Computed values

rhombohedral bismuth sesquioxide (Bi$_2$O$_3$) (R$\bar{3}$c)
functional: r²SCANh
total (electronic + ionic) dielectric constant: 45.4
lab value: Bi2O3 (P21/c): static permittivity = 18.2 (298 K, at 2 MHz)

trigonal BaTaNbO$_6$ (P$\bar{3}$)
functional: r²SCANh
total (electronic + ionic) dielectric constant: 15.9

tetragonal Ca$_2$AlTaN$_4$ (I$\bar{4}$)
functional: DFT-HSE06
total (electronic + ionic) dielectric constant: 12.5

orthorhombic CaScB$_3$O$_7$ (Cmm2)
functional: DFT-r2SCAN
total (electronic + ionic) dielectric constant: 9.9

HfTi3O8 (P2)
functional: DFT-HSE06
total (electronic + ionic) dielectric constant: 59.4

tetragonal sodium rhenate(VII) (NaReO$_4$) (I4$_1$/a)
functional: r²SCANh
total (electronic + ionic) dielectric constant: 7.1

RbSb3Se5 (P21/c)
functional: r²SCAN+rVV10
total (electronic + ionic) dielectric constant: 29.7

NiHfO3 (R-3)
functional: r²SCAN+U, with HSE06's ε∞
total (electronic + ionic) dielectric constant: 14.2

FeMoO3 (iron molybdenum oxide) (#148)
functional: r²SCAN+U, with HSE06's ε∞
total (electronic + ionic) dielectric constant: 16.6

rhombohedral Sr$_4$BeAl$_7$O$_3$(BO$_3$)$_8$F (R3)
functional: DFT-r2SCAN
total (electronic + ionic) dielectric constant: 5.5

triclinic Na$_2$Al$_4$O$_7$ (P$\bar{1}$)
functional: DFT-PBEsol
total (electronic + ionic) dielectric constant: 14.4

monoclinic LaY$_7$O$_{12}$ (C2/c)
functional: DFT-HSE06
total (electronic + ionic) dielectric constant: 13.5